formula & space group & system & method & remark & ω$_{max}$(Γ) [1/cm] \\
\hline
Ti8Ir & I4/mmm & - & PET-OMat-S (machine-learned potential) & without LO-TO splitting & 242 \\
NaAlSi & P4/nmm & ε$_{biax}$ = +2% in the (001) plane, all other strains zero & PET-OMat-S (machine-learned potential) & without LO-TO splitting & 362 \\
Cu$_{3}$AlTe$_{4}$ & I$\bar{4}$2m & - & PET-OMAD-S (machine-learned potential) & without LO-TO splitting & 290 \\
Sc$_{3}$Au$_{2}$In & P4/mmm & - & DFT-PBEsol & without LO-TO splitting & 236 \\
IrCuS4 & Cmmm & - & DFT-PBEsol & without LO-TO splitting & 421 \\
Ti$_{6}$CdSn & Pmm2 & - & PET-OMAD-S (machine-learned potential) & without LO-TO splitting & 265 \\
Mn$_{3}$Cr$_{3}$Ge$_{2}$ & R32 & - & DFT-PBEsol & without LO-TO splitting & 326 \\
O$_{2}$ClF & Cc & - & PBEsol+D3 & without LO-TO splitting & 1162 \\
In$_{4}$GaAs$_{4}$Bi & R3m & - & PET-OMAD-S (machine-learned potential) & without LO-TO splitting & 237 \\
Mo4Co3Pt3 & P3m1 & - & MACE-MPA-0 (machine-learned potential) & without LO-TO splitting & 213 \\
TaPd$_{8}$ & I4/mmm & - & GFN1-xTB (tight binding) & without LO-TO splitting & 195 \\
Ba2Mg2Sb2O & I4/mmm & - & N12 & without LO-TO splitting & 363 \\